Calculated properties

amorphous HfO2 on amorphous Al2O3, Al atom (bonded to 4 O at 1.70 to 1.84 Å; 2.6 Å from the defect's centre; 4.4 Å into the amorphous Al2O3 from the interface) at an O vacancy (charge +2; 5.1 Å into the amorphous Al2O3 from the interface) in a stack by PBEsol ΔSCF on HSE06 geometries (remark: atoms' shifts narrowly missed their lab check; one small model of the interface; includes a wider rearrangement of the stack; the frozen core made Al's shifts 12% off in test molecules) → EB(Al 2p, with defect) − EB(Al 2p, same atom without defect) 1.44 eV, Al 2p ΔBE, initial-state part (with defect minus without, same atom) 1.48 eV, final-state component of the Al 2p CLS vs. the same atom in the defect-free cell -0.04 eV
Co(CO)₄* → Co(CO)₃* + CO* step on a mixed Al/Co-terminated CoAl(110) slab carrying 4.4 co-adsorbed H per nm², cell cross-section 0.91 nm^2 by harmonic transition-state theory on RPBE//rev-vdW-DF2 (remark: may be too fast, as any rise to the separated fragments isn't counted) → log10 of the reactive sticking probability at 300 °C, assuming no blocking by the layer 0.0
α-cristobalite SiO2(101) with 4.9 single silanols per nm², reaction O-AlBr2* + NH3 → O-AlBr(NH2)* + HBr (co-reactant's ligand exchange; following O-H* + AlBr3 → O-AlBr2* + HBr; the grafted Al is bonded to one O and one OH of the surface), 1.63 nm² cell by rev-vdW-DF2//r²SCAN+rVV10 (remark: not checked against measurements) → reaction energy at the best site found, after byproduct desorption and relative to the separated reactants 0.64 eV
NH₃-assisted hydrolysis of the Si–H bond in Si(OH)₃-H in aqueous solution, 3 additional explicit H₂O, etchant at 1 mol L⁻¹, associative reaction path by B3LYP-D4/C-PCM (remark: this method missed its lab check) → free energy difference at 25 °C between the two points that fix the ωB97M-V barrier (upper minus lower) 87.4 kJ/mol
clean InAs(110), etch step *InBr2 + Br2(g) → *InBr2-Br + Br (on 1 As), where Br is shared with In (Br2 splitting its Br-Br bond; once the site has reacted with 2 Br2), 1.57 nm^2 surface supercell by transition-state theory on HSE06-D3(BJ)//r²SCAN+rVV10 (remark: not checked against measurements; a higher saddle may lie on the way; a lower path may exist; the saddle covers only a later part of the step; the saddle may be that of another motion) → log k (k in s⁻¹) for barrier crossing from the initial state at 25 °C 4.7, log k (k in s⁻¹) for barrier crossing from the initial state at 250 °C 8.0, log k (k in s⁻¹) for barrier crossing from the initial state at 600 °C 9.7
the aqueous conversion of [Ce(NO3)(OH)(H2O)6]²⁺ (distorted capped square antiprismatic, singlet, ligand bound by 2 O) to [Ce(NO3)(OH)(H2O)5]²⁺ (square antiprismatic, singlet, ligand bound by 2 O), balanced by liquid water; ligand, in any protonation state: nitrate by r²SCAN-D4/SMD//B3LYP-D4 with no outer waters (remark: not checked against measurements) → ΔG° at 25 °C 13.0 kJ/mol
amorphous In-Zn oxide (In:Zn = 5:1), O atom (bonded to 3 In at 2.07 to 2.12 Å), defect-free, quenched sample 4 by LAK on r²SCAN geometries (remark: such values missed their lab check; a learned potential made the glass) → oxygen-17 quadrupolar coupling C_Q 5.45 MHz
3C-gallium(III) phosphide, zirconium dopant on a gallium site, total magnetic moment 0 μB for q = +1 and 1 μB for q = 0 by DD-r²SCAN → mass-weighted displacement ΔQ between charge states +1 and 0 1.11 amu^½ Å, peak atomic displacement for the +1/0 charge-state pair 0.04 angstrom
the gas-phase reaction MoCl5 + Si(OH)(NH2)3 → Mo(OSi(NH2)3)Cl4 + HCl, second reactant: a molecular model of a silanol on nitride; surface modeled: silicon nitride by transition-state theory with Eckart tunneling on PW6B95-D3(BJ)//ωB97X-D3(BJ) (remark: not checked against measurements; another of the model's groups binds in the highest saddle, which may lie too low; overstated, as the saddle lies below the reactants) → log10 rate constant (cm3 molecule-1 s-1, 100 °C, high-P limit) -12.7, log10 rate constant (cm3 molecule-1 s-1, 200 °C, high-P limit) -13.6, log10 rate constant (cm3 molecule-1 s-1, 300 °C, high-P limit) -14.2
4H-silicon carbide (P6₃mc), vanadium dopant on a silicon site, polytype 4H, quasicubic (k) Si lattice site, defect charge 0, total spin 1/2, point group ≈ Cs by hybrid DFT (HSE06) → total spin-up minus spin-down population of the C atoms -0.07 electrons, total spin-up minus spin-down population of the Si atoms 0.06 electrons, total spin-up minus spin-down population of the V atoms 1.02 electrons
gas-phase dissociative ionization e⁻ + MgCp(SiMe3) → Mg(SiMe3)⁺ + Cp + 2 e⁻ by B2GP-PLYP-D3(BJ)//ωB97X-D3(BJ) (remark: not checked against measurements) → thermochemical threshold at 0 K 9.36 eV
GaN(10-10), with one F on each top Ga and one H on each top N, after replacing 1.0 N per nm² by 3 F each, removal of one surface atom as GaF3(g), 0.99 nm² cell by r²SCAN+rVV10 (remark: not checked against measurements; a rebuilt layer, which a real surface needn't reach; an upper bound) → energy of removal at the most favourable site found, using surface ligands where any are needed 1.96 eV
GaN capped with SiO₂ on its polar surfaces, added F atom (bonded to 1 Si at 1.68 Å and 1 Ga at 2.12 Å with an angle of 118°; 1.0 Å into the amorphous SiO2 from the interface at the Ga face (0001) of GaN) at an O vacancy with added F (charge +1; 1.0 Å into the amorphous SiO2 from the interface at the Ga face (0001) of GaN) in a stack by PBEsol ΔSCF on HSE06 geometries (remark: atoms' shifts narrowly missed their lab check; one small model of the interface) → F 1s core-level energy below the GaN valence band maximum, with one-point calibration to experiment 685.83 eV
clean AlN(101̄0), surface Al atom (bonded to 3 N, and to Ru of the adsorbate; 0.2 Å below the adsorbate-free surface's top heavy atom; one of 2 alike) beside adsorbed RuCp2 (with a ligand detached from its metal), adsorbed at an areal density of 1.08/nm² by r²SCAN+rVV10 (remark: partly dissociated, with a bond stretched by over 18%) → minimum Al–N bond length 1.81 angstrom, longest Al–N bond 1.84 angstrom, surface–adsorbate Al–Ru bond length 2.66 angstrom
NF₃/In₀.₅Ga₀.₅As(110) adsorption system with a bare substrate, coverage 0.69 per nm², reacted: split into NF2 (on As) and F (on Ga and In), 1 F-N bond opened by HSE06-D3//r²SCAN+rVV10 (remark: the same calculation in r2SCAN+rVV10 missed its lab check; the alloy is an ordered stand-in; other products may be lower) → adsorption energy with surface reaction, referenced to the gas-phase molecule (exothermic negative) -2.06 eV
nitrogen on the oxygen site near the interface of a-HfO₂ on a-InGa₃Zn₂O₈, at a depth of 5.5 Å in amorphous HfO₂ from interface 1, 4-fold coordinated by Hf by TASK (remark: one site in one model; includes a wider rearrangement of the stack; not converged with the cell's size; the same calculation in HSE06 missed its lab check) → thermodynamic charge-state transition energy (+5/+4) measured from the valence band top of amorphous InGa₃Zn₂O₈ 1.39 eV, thermodynamic charge-state transition energy (+4/+2) measured from the valence band top of amorphous InGa₃Zn₂O₈ 1.44 eV
gaseous Co(OH)2, name: dihydroxocobalt by binary-encounter-Bethe (BEB) theory on Hartree-Fock orbitals with an ωB97M-V threshold (remark: not checked against measurements) → electron-impact total ionization cross section (TICS) at 10 eV 0.00270 Å², electron-impact total ionization cross section (TICS) at 12 eV 0.0499 Å²
diamond cubic Si (Fd-3m), Pt on Si's site next to Sb on Si's site, net spin 0 μB at charge +1 and 1 μB at charge 0 by HISS (remark: this method missed its lab check) → transition level ε(+/0) measured from the VBM 0.69 eV, transition level ε(+/0) measured down from the CBM 0.74 eV
S substituting for Ni at the coincidence interface of Si-terminated NiSi2(111) with N-terminated TiN(111), substituting for Ni 1.7 Å from the interface plane, one solute atom per 0.88 nm², matched at 7:12 surface cells, rotated by 10.9°, TiN strained by -2.8% and -2.8% by DFT (r2SCAN) (remark: not checked against measurements; an idealized interface, with no sites tried inside the TiN) → segregation energy from substitutional solution in the NiSi₂ bulk (negative when the solute is bound) -2.66 eV
orthorhombic ordered Mg₀.₅Zn₀.₅O (Pmc2₁), carbon dopant on a magnesium site, alloy with an ordered atomic arrangement by r²SCAN with HSE06 band edges (remark: a further charge may be stable; a charge may not be stable) → maximum stable charge state 2 e, lowest stable net charge 0.00 e
wurtzite-type Al₀.₇₅Y₀.₂₅N(0001) capacitor with C-terminated TaC(111) electrodes at zero bias, single-domain film of 8 cation layers, zigzag-chain ordering of the minority cation, abrupt interfaces, rocksalt TaC coherently strained to the film by TASK on r²SCAN+rVV10 geometries (remark: the same calculation in r2SCAN+rVV10 missed its lab check; the electrode is strained by up to 6.2%; includes any change in the interface's bonding) → electron barrier change ΔΦn upon polarization switching (away from the electrode minus toward it) -1.06 eV
bare surface of noncrystalline Al₂O₃, etch step NF3(g) → 2 F (each on 1 Al) + NF (on 2 Al and 2 O), with the surface's Al-O formed, and Al-O parted (NF3 breaking its N-F bond), supercell cross-section 1.11 nm² by rev-vdW-DF2//r²SCAN+rVV10 (remark: not checked against measurements; one patch of a glass that a learned potential made) → forward barrier from the adsorbed state 0.05 eV, E(TS) − E(separated reactants) -0.32 eV, reverse activation energy 3.64 eV
the reaction Al(iPr-amd)I2* → Al(iPr-amd)I* + I* on Al/Cu-terminated θ-CuAl2(101), iPr-amd: N,N'-diisopropylacetamidinate by RPBE//rev-vdW-DF2 (remark: the reactant is unbound in this method, so this means little; the top lies below the separated reactants or products) → activation energy from the adsorbed reactant -0.10 eV
reaction Si2H6* → 2 SiH3* on Ni/Si-terminated NiSi(111) precovered with 0.6 iPr-dad per nm², 1.54 nm² cell, iPr-dad: 1,4-diisopropyl-1,4-diazabutadiene by r²SCAN+rVV10//rev-vdW-DF2 (remark: the same calculation in rev-vdW-DF2 missed its lab check on clean surfaces' barriers; an adsorbed state may be short-lived) → activation energy from the adsorbed reactant 0.48 eV
bare rutile TiO2(110), ordered monolayer of the phosphonic acid C12H11O3P (R-PO(OH)2 → RPO3H* + H*, R = biphenyl-4-yl, H* on a surface anion), 2.61 molecules per nm², 1 per cell by rev-vdW-DF2 (remark: not checked against measurements; sensitive to the slab's thickness) → per-molecule reaction energy ΔEr (from the uncoated surface and gaseous reactant, ΔEr < 0 favorable) -3.12 eV, areal reaction energy ΔE/A (uncoated surface and gas as reference, ΔE < 0 favorable) -8.2 eV/nm²
Ta2N (P-3m1), free-standing 0.44 nm thick (10-10) film, 5 atomic layers, both faces Ta-terminated and cut 0.89 Å above the next Ta layer, 300 K, current along [0001] by PBEsol on rescaled r²SCAN geometries (remark: not checked against measurements) → ballistic electrical conductance per unit width with a rigid -0.2 eV shift of the Fermi level 5.68 G₀/nm, ballistic electrical conductance per unit width with a rigid -0.1 eV shift of the Fermi level 5.40 G₀/nm, ballistic electrical conductance per unit width with a rigid +0.1 eV shift of the Fermi level 5.86 G₀/nm, ballistic electrical conductance per unit width with a rigid +0.2 eV shift of the Fermi level 5.07 G₀/nm
sphalerite zinc telluride, complex of a hydrogen interstitial and a hydrogen interstitial, charge 0, nearly D2d symmetry, local vibrational mode: the highest of 4, mainly a stretch of H-H by DFT (r2SCAN) → change in harmonic vibrational wavenumber upon substituting deuterium for both hydrogen atoms in the defect -1237.6 1/cm, harmonic isotopic frequency ratio ω_H/ωD (D substituted at both H sites of the defect) 1.414
N vacancy in the vicinity of the a-Si₃N₄/a-Al₂O₃ interface, in a-Si₃N₄ 4.1 Å from interface 2, at a site bound to 2 Si, Fermi energy at the a-Si₃N₄ valence-band edge, against the isolated N₂ molecule by DFT (r2SCAN) (remark: one site in one model; its rebonding leaves an atom further out short of a bond; not checked against measurements) → E_form(q = +2) 1.04 eV
atomic H adsorbed on Si-terminated IrSi(011) (axes b < a < c) precovered with 8.9 Cl per nm², 1.57 nm² cell by r²SCAN+rVV10//rev-vdW-DF2 (remark: the same calculation in rev-vdW-DF2 missed its lab check on clean surfaces) → H₂(g)-referenced formation energy -0.81 eV, ΔE_ads relative to the clean surface (positive = weaker adsorption) -0.28 eV
V_O defect in the vicinity of the interface between HfO₂/SiO₂ and Si₀.₅Ge₀.₅(001) coherently strained to Si, 0.3 Å into the Si0.5Ge0.5 from interface 1, the upper (001) face of Si0.5Ge0.5 against SiO2, total charge 0, reaction: Si-Si + HF → Si-F + H-Si by HISS + transition-state theory with a kT/h prefactor (remark: one path at one site in one model; an end point may not be fully relaxed; more than one step, with one saddle converged; not checked against measurements) → log10 of the ZPE-corrected forward rate constant in s⁻¹ at 125 °C -0.5, log10 of the ZPE-corrected forward rate constant in s⁻¹ at 400 °C 5.2, log10 kr (s⁻¹, ZPE-corrected, T = 125 °C) -10.9, log10 kr (s⁻¹, ZPE-corrected, T = 400 °C) -0.9
HCOO on EtCp-precovered Ir(211) (1.6 EtCp/nm²), cell cross-section 1.82 nm^2 by rev-vdW-DF2 → Bader charge on the adsorbate (net) -0.57 e, adsorption-induced work function change -0.12 eV, ω_max of the adsorbate (harmonic) 2958 1/cm
amorphous In-Ga-Zn-O (In:Ga:Zn = 3:1:1), O atom (neighbours In at 2.08 Å (which has 5 O), In at 2.20 Å (6 O), In at 2.22 Å (5 O), In at 2.34 Å (5 O); 2.47 Å from the defect) at an O vacancy (charge +2; the missing O was bonded to 3 In and 1 Zn; nearest metals In at 2.2 Å, In at 2.4 Å, Zn at 2.7 Å, In at 2.7 Å and Zn at 2.9 Å) by r²SCAN with half a core hole (remark: such values missed their lab check; a learned potential made the glass) → O K-edge XAS onset shift vs. the same atom in the defect-free structure -0.33 eV, O K-edge XANES centroid shift (same atom, with defect minus without) -0.07 eV